Relaxed structures from a DFT study of the C vacancy at the Si core of the Frank partial of vacancy type in SiC (P63mc)

They can include metastable forms and reference structures, such as a clean host or a free molecule. Learned potentials proposed many of the starting structures, and made any amorphous part.

The defect in the dipole's cell (C359Si360, charge +2), relaxed in r2SCAN:
719
Lattice="15.9459 -19.0004 0.0069 16.0182 19.0004 0.1043 0 0 12.3107" pbc="T T T"
C 12.378 -11.394 0.016
Si 21.264 -10.879 0.049
Si 10.633 -10.581 0.011
C 15.932 -9.072 0.035
Si 14.173 -8.37 0.032
Si 19.468 -8.434 0.046
C 14.187 -6.492 0.047
Si 10.654 -5.576 0.024
C 21.25 -8.987 0.054
Si 24.795 -8.029 0.075
C 19.472 -6.545 0.056
C 24.795 -6.148 0.077
Si 15.971 -5.933 0.055
Si 26.514 -5.245 0.085
C 16.018 -4.061 0.074
C 10.702 -3.712 0.061
Si 17.777 -3.442 0.067
Si 12.539 -3.338 0.083
C 26.483 -3.28 0.088
C 17.858 -1.566 0.072
Si 16.114 -0.938 0.1
C 16.119 0.929 0.106
C 8.986 2.869 0.115
Si 26.578 3.323 0.129
C 14.288 3.413 0.129
C 19.494 3.417 0.085
Si 10.728 3.751 0.139
Si 16.021 4.062 0.106
C 26.596 5.226 0.113
C 10.686 5.612 0.107
Si 7.119 5.753 0.068
C 21.279 5.833 0.097
C 16.006 5.934 0.098
Si 23.08 6.304 0.124
Si 12.452 6.382 0.105
Si 17.763 6.576 0.091
C 7.127 7.663 0.068
C 23.078 8.18 0.108
C 12.464 8.263 0.093
C 17.765 8.465 0.088
Si 10.656 8.691 0.087
Si 15.987 9.084 0.088
C 10.659 10.578 0.077
Si 14.173 11.559 0.081
C 12.682 -1.512 0.15
Si 10.971 -0.868 0.211
Si 14.378 1.553 0.154
C 24.726 2.915 0.227
C 11.038 0.92 0.267
Si 9.217 1.026 0.386
Si 25.045 1.037 0.501
Si 6.357 0.231 1.233
C 7.994 -3.323 1.417
Si 4.46 -2.305 1.442
C 4.495 -0.356 1.371
C 16.795 -16.747 1.512
C 18.623 -14.195 1.539
C 13.249 -14.023 1.544
Si 15.047 -13.475 1.543
C 9.723 -11.124 1.549
C 7.941 -8.399 1.525
C 6.161 -5.68 1.495
Si 7.966 -5.229 1.478
C 2.63 -2.9 1.478
Si 0.808 0.33 1.479
Si 21.967 1.532 1.547
C 6.352 2.289 1.488
Si 2.676 2.883 1.496
Si 20.411 -13.513 1.557
C 15.044 -11.564 1.559
C 20.402 -11.581 1.58
Si 18.608 -10.992 1.57
Si 13.283 -10.829 1.558
C 18.595 -9.092 1.581
C 13.26 -8.938 1.567
C 23.922 -8.733 1.608
Si 16.825 -8.457 1.578
Si 22.118 -8.293 1.595
Si 11.508 -8.155 1.555
C 16.836 -6.567 1.592
C 22.12 -6.412 1.599
C 11.512 -6.273 1.564
Si 18.599 -5.939 1.595
Si 13.33 -5.836 1.587
Si 23.868 -5.677 1.609
C 18.633 -4.062 1.605
C 13.388 -3.986 1.618
C 23.851 -3.823 1.613
Si 15.169 -3.421 1.617
Si 20.377 -3.41 1.599
Si 9.812 -3.013 1.603
Si 25.483 -2.875 1.606
C 29.112 -2.92 1.626
C 15.266 -1.554 1.642
C 20.47 -1.541 1.593
Si 24.012 -0.957 1.578
Si 18.704 -0.944 1.608
C 30.91 -0.298 1.621
Si 27.295 0.629 1.565
C 18.691 0.926 1.587
Si 16.94 1.565 1.633
Si 29.241 3.058 1.648
Si 8.037 3.313 1.63
C 22.087 3.328 1.624
C 16.889 3.44 1.642
Si 18.626 4.063 1.623
C 8.03 5.225 1.618
C 13.368 5.848 1.645
C 18.637 5.932 1.629
Si 9.775 6.105 1.64
Si 15.118 6.543 1.637
Si 20.408 6.509 1.628
C 9.795 7.992 1.627
Si 7.98 8.383 1.609
C 15.119 8.429 1.629
C 20.416 8.385 1.629
Si 23.993 8.713 1.642
Si 13.324 8.95 1.629
Si 18.652 9.08 1.625
C 13.315 10.853 1.62
C 18.64 10.976 1.618
Si 11.507 11.312 1.614
Si 22.2 11.411 1.619
Si 16.857 11.637 1.618
C 11.491 13.238 1.611
C 16.841 13.559 1.611
Si 13.221 14.097 1.615
Si 18.64 14.175 1.601
Si 14.982 16.761 1.609
Si 13.537 -0.915 1.683
C 13.561 0.927 1.707
C 27.428 2.575 1.67
C 11.674 3.326 1.687
Si 23.887 3.725 1.688
Si 13.401 3.995 1.667
C 23.933 5.58 1.669
Si 25.75 5.979 1.657
C 9.944 -1.179 1.781
Si 11.82 1.51 1.778
C 8.76 -0.07 2.038
C 7.283 -0.564 2.614
Si 7.18 -2.513 2.911
Si 3.573 0.308 2.947
C 8.827 -5.959 3.035
Si 5.312 -4.949 3.027
C 5.345 -3.005 2.989
C 1.725 -0.322 3.001
C 3.592 2.241 3.024
Si 5.409 2.912 3.038
C 14.057 -16.682 3.076
Si 15.894 -16.09 3.061
C 15.919 -14.168 3.078
Si 17.72 -13.551 3.082
Si 12.382 -13.308 3.087
C 17.718 -11.633 3.103
C 12.375 -11.398 3.094
Si 15.943 -10.966 3.102
Si 21.264 -10.878 3.125
Si 10.633 -10.58 3.088
C 15.932 -9.073 3.114
C 21.251 -8.984 3.128
C 10.594 -8.691 3.088
Si 14.173 -8.37 3.109
Si 19.47 -8.431 3.123
Si 24.792 -8.027 3.147
Si 8.842 -7.857 3.062
C 14.187 -6.492 3.124
C 19.476 -6.539 3.133
C 24.791 -6.144 3.147
Si 15.971 -5.932 3.133
Si 21.229 -5.86 3.138
Si 10.654 -5.576 3.102
Si 26.507 -5.246 3.145
C 21.246 -3.984 3.141
C 10.702 -3.712 3.138
Si 17.778 -3.441 3.146
C 26.462 -3.277 3.141
Si 21.302 -0.931 3.147
C 21.222 0.91 3.085
Si 19.469 1.564 3.132
C 5.386 4.877 3.088
Si 7.119 5.753 3.146
C 7.126 7.663 3.145
C 19.527 13.506 3.141
Si 15.931 14.192 3.149
C 15.904 16.122 3.143
Si 17.733 16.753 3.122
C 16.019 -4.06 3.152
Si 12.539 -3.338 3.161
Si 22.978 -3.298 3.155
Si 28.151 -2.311 3.156
C 17.858 -1.564 3.153
C 12.683 -1.511 3.227
C 23.116 -1.372 3.192
Si 16.113 -0.936 3.178
C 28.002 -0.244 3.172
Si 29.975 0.375 3.159
C 16.115 0.931 3.182
Si 14.375 1.553 3.231
C 8.987 2.869 3.193
C 24.689 3.006 3.244
Si 26.566 3.294 3.212
C 14.287 3.413 3.206
C 19.476 3.425 3.163
Si 10.729 3.751 3.216
Si 21.222 4.007 3.168
Si 16.02 4.062 3.184
C 26.589 5.213 3.198
C 10.687 5.612 3.184
C 21.271 5.849 3.168
C 16.006 5.934 3.175
Si 23.074 6.313 3.19
Si 12.452 6.382 3.182
Si 17.763 6.577 3.169
C 23.078 8.184 3.181
C 12.464 8.264 3.17
C 17.766 8.466 3.165
Si 10.655 8.692 3.164
Si 21.32 8.952 3.168
Si 15.987 9.084 3.166
C 10.657 10.58 3.151
C 21.303 10.84 3.159
C 15.972 10.987 3.158
Si 14.173 11.56 3.157
Si 19.537 11.586 3.155
C 14.146 13.503 3.153
Si 10.972 -0.868 3.288
C 11.039 0.92 3.344
Si 9.218 1.026 3.464
Si 24.235 1.381 3.898
Si 6.357 0.231 4.31
C 4.495 -0.356 4.448
C 7.995 -3.323 4.494
Si 4.459 -2.305 4.519
C 16.79 -16.75 4.591
C 18.622 -14.197 4.616
C 13.232 -14.044 4.623
Si 15.036 -13.487 4.621
Si 20.41 -13.513 4.635
C 15.039 -11.572 4.636
C 9.728 -11.114 4.627
Si 18.608 -10.993 4.647
Si 13.283 -10.828 4.635
C 13.26 -8.938 4.643
C 7.94 -8.399 4.602
Si 11.508 -8.154 4.632
C 11.511 -6.272 4.641
C 6.161 -5.679 4.573
Si 7.966 -5.229 4.556
C 2.629 -2.901 4.554
Si 0.796 0.329 4.552
Si 22.025 1.552 4.619
C 6.352 2.288 4.566
Si 2.674 2.882 4.574
C 20.402 -11.581 4.656
C 18.595 -9.092 4.658
C 23.922 -8.734 4.683
Si 16.825 -8.457 4.656
Si 22.114 -8.299 4.672
C 16.836 -6.567 4.67
C 22.112 -6.426 4.676
Si 18.6 -5.939 4.673
Si 13.33 -5.835 4.665
Si 23.855 -5.7 4.687
C 18.634 -4.063 4.683
C 13.388 -3.985 4.696
C 23.83 -3.867 4.692
Si 15.169 -3.42 4.695
Si 20.378 -3.411 4.683
Si 9.812 -3.013 4.681
Si 25.491 -2.974 4.699
C 29.099 -2.915 4.694
C 15.266 -1.553 4.721
C 20.462 -1.547 4.684
Si 18.699 -0.942 4.693
C 30.883 -0.301 4.692
C 18.665 0.927 4.678
Si 16.926 1.567 4.718
C 27.366 2.507 4.747
Si 29.2 3.026 4.726
Si 8.038 3.312 4.708
C 16.883 3.442 4.722
C 22.054 3.386 4.708
Si 13.402 3.995 4.745
Si 18.62 4.066 4.711
C 8.03 5.225 4.695
C 23.933 5.634 4.745
C 13.368 5.847 4.722
C 18.636 5.935 4.709
Si 25.759 5.994 4.738
Si 9.775 6.104 4.717
Si 15.119 6.543 4.715
Si 20.407 6.514 4.713
C 9.795 7.991 4.705
Si 7.98 8.382 4.685
C 15.12 8.429 4.706
C 20.416 8.389 4.708
Si 23.993 8.715 4.72
Si 13.324 8.95 4.707
Si 18.651 9.081 4.704
C 13.314 10.853 4.696
C 18.64 10.977 4.696
Si 11.505 11.312 4.687
Si 22.199 11.412 4.697
Si 16.856 11.637 4.695
C 11.486 13.241 4.678
C 16.84 13.559 4.687
Si 13.215 14.099 4.688
Si 18.639 14.175 4.678
Si 14.971 16.759 4.681
Si 24.195 -1.125 4.766
Si 13.537 -0.915 4.761
Si 27.199 0.538 4.773
C 13.561 0.928 4.785
C 11.674 3.326 4.764
Si 23.845 3.812 4.805
C 9.944 -1.179 4.858
Si 11.82 1.51 4.856
C 25.273 0.413 4.966
C 8.761 -0.069 5.115
C 7.283 -0.563 5.691
Si 7.179 -2.513 5.989
Si 3.571 0.308 6.022
Si 15.884 -16.095 6.137
Si 8.842 -7.857 6.141
C 8.826 -5.959 6.114
Si 5.311 -4.949 6.105
C 5.345 -3.005 6.066
C 1.721 -0.323 6.074
C 21.214 0.91 6.142
C 3.591 2.24 6.101
Si 5.409 2.911 6.115
C 14.046 -16.692 6.152
C 15.915 -14.172 6.155
Si 17.718 -13.553 6.159
Si 12.385 -13.303 6.167
C 17.716 -11.634 6.18
C 12.38 -11.393 6.173
Si 15.941 -10.97 6.178
Si 21.264 -10.881 6.202
Si 10.636 -10.576 6.167
C 15.931 -9.075 6.19
C 21.249 -8.99 6.206
C 10.595 -8.688 6.167
Si 14.172 -8.37 6.186
Si 19.468 -8.434 6.201
Si 24.794 -8.033 6.224
C 14.187 -6.492 6.202
C 19.473 -6.544 6.211
C 24.794 -6.156 6.223
Si 15.971 -5.933 6.21
Si 21.226 -5.868 6.217
Si 10.654 -5.576 6.179
Si 26.517 -5.263 6.232
C 16.018 -4.06 6.229
C 21.24 -3.997 6.221
C 10.702 -3.712 6.216
Si 17.778 -3.442 6.225
Si 12.539 -3.338 6.239
Si 22.974 -3.319 6.245
C 26.486 -3.324 6.233
Si 28.16 -2.329 6.245
C 17.854 -1.566 6.234
Si 21.327 -0.926 6.216
Si 19.485 1.557 6.213
C 19.473 3.425 6.246
C 5.386 4.876 6.165
Si 7.119 5.752 6.223
C 7.127 7.662 6.222
C 12.466 8.262 6.248
C 17.766 8.467 6.244
Si 10.657 8.69 6.242
Si 21.319 8.955 6.249
Si 15.987 9.084 6.244
C 10.66 10.577 6.228
C 21.302 10.842 6.238
C 15.971 10.986 6.235
Si 14.172 11.559 6.234
Si 19.536 11.587 6.233
C 14.143 13.503 6.227
C 19.527 13.506 6.219
Si 15.929 14.191 6.224
C 15.901 16.121 6.216
Si 17.731 16.752 6.197
C 12.682 -1.511 6.305
C 23.131 -1.413 6.274
Si 16.112 -0.936 6.258
C 28.057 -0.269 6.284
Si 29.97 0.359 6.251
C 16.11 0.931 6.268
Si 14.374 1.553 6.313
C 8.987 2.869 6.271
C 24.69 3.077 6.331
Si 26.549 3.317 6.289
C 14.285 3.413 6.285
Si 10.729 3.751 6.294
Si 21.218 4.011 6.255
Si 16.019 4.062 6.266
C 26.599 5.232 6.275
C 10.687 5.612 6.262
C 16.006 5.934 6.254
C 21.269 5.857 6.256
Si 23.07 6.326 6.287
Si 12.453 6.381 6.26
Si 17.763 6.578 6.25
C 23.077 8.193 6.262
Si 10.972 -0.868 6.366
C 11.04 0.92 6.422
Si 9.219 1.026 6.542
Si 24.436 1.27 6.635
Si 6.357 0.231 7.386
C 4.495 -0.356 7.524
Si 7.966 -5.229 7.634
C 7.994 -3.323 7.572
C 2.628 -2.901 7.63
Si 4.459 -2.305 7.596
Si 0.802 0.326 7.629
Si 22.135 1.516 7.613
C 6.352 2.289 7.643
C 16.79 -16.751 7.666
C 18.621 -14.197 7.693
C 13.235 -14.043 7.701
Si 15.037 -13.488 7.699
Si 20.41 -13.514 7.712
C 15.04 -11.572 7.714
C 20.401 -11.583 7.734
C 9.73 -11.111 7.704
Si 18.607 -10.995 7.724
Si 13.285 -10.826 7.713
C 18.594 -9.094 7.735
C 13.26 -8.936 7.721
Si 16.824 -8.458 7.733
C 7.94 -8.398 7.682
Si 22.114 -8.305 7.75
Si 11.508 -8.153 7.71
C 16.835 -6.568 7.747
C 11.511 -6.272 7.719
Si 13.33 -5.836 7.742
C 6.161 -5.679 7.651
Si 2.673 2.881 7.65
C 23.923 -8.739 7.761
C 22.112 -6.434 7.754
Si 18.599 -5.94 7.751
Si 23.859 -5.713 7.765
C 18.632 -4.065 7.761
C 13.387 -3.986 7.773
C 23.836 -3.89 7.773
Si 15.168 -3.42 7.772
Si 20.378 -3.412 7.758
Si 9.812 -3.013 7.759
Si 25.492 -2.98 7.775
C 29.111 -2.931 7.776
C 15.263 -1.554 7.799
C 20.469 -1.548 7.752
Si 24.218 -1.119 7.841
Si 13.536 -0.915 7.84
Si 18.707 -0.942 7.768
C 30.906 -0.305 7.769
C 18.672 0.925 7.758
Si 16.936 1.565 7.799
C 27.37 2.511 7.82
Si 29.199 3.025 7.801
Si 8.037 3.312 7.785
C 11.674 3.326 7.843
C 16.885 3.441 7.803
C 22.085 3.357 7.769
Si 13.402 3.995 7.824
Si 18.624 4.062 7.79
C 8.03 5.225 7.773
C 23.934 5.632 7.833
C 13.368 5.847 7.801
C 18.637 5.934 7.79
Si 25.758 5.996 7.817
Si 9.776 6.104 7.795
Si 15.119 6.542 7.794
Si 20.408 6.514 7.796
C 9.797 7.991 7.782
Si 7.981 8.38 7.763
C 15.121 8.428 7.784
C 20.416 8.39 7.789
Si 23.994 8.714 7.803
Si 13.326 8.948 7.785
Si 18.652 9.081 7.783
C 13.317 10.849 7.774
C 18.639 10.977 7.774
Si 11.509 11.304 7.769
Si 22.199 11.412 7.776
Si 16.856 11.637 7.773
C 11.493 13.224 7.764
C 16.839 13.558 7.764
Si 13.219 14.091 7.768
Si 18.639 14.175 7.755
Si 14.979 16.756 7.76
C 9.944 -1.179 7.936
Si 27.205 0.526 7.864
C 13.562 0.928 7.867
Si 11.821 1.51 7.935
Si 23.874 3.793 7.865
C 25.27 0.437 8.052
C 8.76 -0.069 8.193
C 7.282 -0.563 8.769
C 5.345 -3.004 9.143
Si 7.179 -2.513 9.066
Si 3.575 0.308 9.099
C 14.053 -16.693 9.227
Si 15.888 -16.094 9.213
C 15.918 -14.171 9.233
Si 17.719 -13.552 9.237
Si 12.387 -13.301 9.243
C 12.381 -11.391 9.25
Si 10.636 -10.576 9.245
C 10.595 -8.688 9.246
Si 8.843 -7.856 9.219
C 8.826 -5.958 9.192
Si 5.311 -4.949 9.183
C 1.73 -0.322 9.151
C 21.269 0.909 9.189
C 3.593 2.241 9.177
Si 5.409 2.912 9.193
C 5.386 4.877 9.243
C 17.717 -11.634 9.258
Si 15.942 -10.969 9.256
Si 21.264 -10.882 9.28
C 15.931 -9.075 9.268
C 21.249 -8.992 9.284
Si 14.172 -8.37 9.265
Si 19.468 -8.435 9.278
Si 24.797 -8.038 9.303
C 14.187 -6.492 9.28
C 19.473 -6.545 9.288
C 24.798 -6.165 9.303
Si 15.971 -5.933 9.288
Si 21.226 -5.871 9.293
Si 10.654 -5.576 9.258
Si 26.52 -5.264 9.31
C 16.017 -4.061 9.307
C 21.241 -4 9.296
C 10.702 -3.712 9.294
Si 17.776 -3.442 9.301
Si 12.538 -3.338 9.316
Si 22.978 -3.328 9.313
C 26.492 -3.328 9.312
Si 28.172 -2.337 9.32
C 17.852 -1.567 9.306
C 23.139 -1.427 9.338
Si 16.112 -0.937 9.334
Si 21.34 -0.925 9.277
C 28.107 -0.278 9.347
Si 29.997 0.356 9.321
C 16.119 0.93 9.349
Si 19.53 1.552 9.271
C 8.986 2.869 9.348
C 19.489 3.419 9.319
Si 21.244 3.985 9.316
Si 16.021 4.061 9.343
C 10.687 5.612 9.34
Si 7.119 5.752 9.301
C 21.276 5.84 9.332
C 16.006 5.933 9.333
Si 12.453 6.381 9.338
Si 17.763 6.576 9.328
C 7.127 7.662 9.3
C 23.078 8.184 9.345
C 12.467 8.261 9.326
C 17.766 8.465 9.322
Si 10.659 8.688 9.321
Si 21.322 8.952 9.329
Si 15.988 9.083 9.322
C 10.662 10.574 9.309
C 21.303 10.84 9.317
C 15.972 10.986 9.314
Si 14.173 11.557 9.313
Si 19.537 11.587 9.311
C 14.146 13.5 9.308
C 19.526 13.506 9.297
Si 15.931 14.19 9.303
C 15.908 16.119 9.295
Si 17.735 16.753 9.275
C 12.682 -1.512 9.383
Si 10.971 -0.868 9.444
Si 14.379 1.553 9.393
C 24.712 3.063 9.41
Si 26.56 3.315 9.362
C 14.287 3.413 9.365
Si 10.728 3.751 9.372
C 26.605 5.233 9.352
Si 23.077 6.308 9.368
C 11.038 0.92 9.5
Si 9.217 1.026 9.619
Si 24.505 1.246 9.676
Si 6.357 0.231 10.465
C 7.994 -3.323 10.649
C 4.495 -0.355 10.603
C 16.796 -16.748 10.743
C 6.161 -5.679 10.728
Si 7.966 -5.228 10.712
C 2.629 -2.9 10.709
Si 4.459 -2.304 10.674
Si 0.814 0.328 10.706
Si 22.205 1.494 10.664
C 6.351 2.289 10.721
Si 2.677 2.883 10.727
C 18.623 -14.195 10.771
C 13.238 -14.041 10.778
Si 15.04 -13.485 10.777
Si 20.411 -13.513 10.79
C 15.041 -11.57 10.793
C 20.402 -11.582 10.813
C 9.726 -11.116 10.78
Si 18.608 -10.994 10.802
Si 13.285 -10.826 10.79
C 18.595 -9.093 10.813
C 13.261 -8.936 10.8
C 23.923 -8.736 10.842
Si 16.825 -8.457 10.81
C 7.941 -8.399 10.76
Si 22.114 -8.305 10.827
Si 11.508 -8.154 10.789
C 16.835 -6.568 10.825
C 22.11 -6.436 10.832
C 11.511 -6.273 10.798
Si 18.598 -5.941 10.828
Si 13.33 -5.836 10.82
Si 23.858 -5.72 10.839
C 18.631 -4.065 10.837
C 23.835 -3.902 10.846
Si 15.168 -3.421 10.85
Si 20.376 -3.413 10.829
Si 9.812 -3.013 10.836
Si 25.487 -2.986 10.845
C 20.458 -1.547 10.812
Si 18.705 -0.946 10.836
C 30.929 -0.301 10.844
C 18.708 0.923 10.83
C 22.101 3.333 10.846
Si 7.981 8.381 10.842
C 16.84 13.558 10.843
Si 13.222 14.093 10.848
Si 18.639 14.175 10.834
Si 14.988 16.758 10.838
C 13.387 -3.986 10.851
C 29.119 -2.929 10.856
C 15.264 -1.555 10.876
Si 24.215 -1.136 10.892
Si 13.536 -0.916 10.917
Si 27.275 0.499 10.897
C 13.56 0.927 10.943
Si 16.953 1.565 10.875
C 27.386 2.504 10.897
Si 29.211 3.028 10.876
Si 8.037 3.312 10.863
C 11.674 3.325 10.92
C 16.892 3.439 10.879
Si 23.896 3.731 10.948
Si 13.401 3.995 10.901
Si 18.632 4.058 10.858
C 8.03 5.225 10.851
C 23.944 5.592 10.924
C 13.367 5.847 10.879
C 18.639 5.929 10.866
Si 25.756 5.989 10.889
Si 9.775 6.104 10.873
Si 15.118 6.543 10.871
Si 20.412 6.504 10.867
C 9.796 7.99 10.861
C 15.119 8.429 10.862
C 20.417 8.383 10.866
Si 23.994 8.713 10.879
Si 13.325 8.949 10.862
Si 18.653 9.079 10.86
C 13.315 10.852 10.853
C 18.641 10.975 10.851
Si 11.507 11.31 10.851
Si 22.2 11.412 10.854
Si 16.857 11.636 10.851
C 11.491 13.237 10.851
C 9.944 -1.179 11.014
Si 11.82 1.51 11.012
C 25.368 0.359 11.072
C 8.76 -0.07 11.271
C 7.282 -0.563 11.847
Si 7.179 -2.513 12.144
C 5.345 -3.004 12.222
C 1.728 -0.321 12.234
Si 3.575 0.309 12.179
C 14.067 -16.682 12.306
Si 15.897 -16.088 12.29
C 15.923 -14.166 12.311
Si 17.722 -13.55 12.314
Si 12.389 -13.303 12.318
C 17.719 -11.632 12.336
Si 15.944 -10.966 12.333
C 10.594 -8.691 12.324
Si 8.843 -7.857 12.296
C 8.827 -5.958 12.269
Si 5.311 -4.948 12.26
Si 21.312 -0.948 12.339
C 21.348 0.897 12.281
C 3.593 2.241 12.256
Si 5.41 2.912 12.271
C 5.386 4.877 12.321
Si 21.223 -5.869 12.368
C 21.234 -4.001 12.372
Si 22.966 -3.332 12.373
Si 28.187 -2.319 12.396
C 23.076 -1.456 12.356
C 28.165 -0.259 12.402
Si 30.023 0.366 12.391
Si 19.537 1.556 12.353
Si 21.246 3.982 12.372
Si 21.322 8.951 12.403
C 21.303 10.839 12.393
C 15.972 10.986 12.391
Si 19.537 11.586 12.388
C 14.147 13.502 12.388
C 19.527 13.506 12.375
Si 15.932 14.191 12.382
C 15.907 16.122 12.377
Si 17.735 16.754 12.355
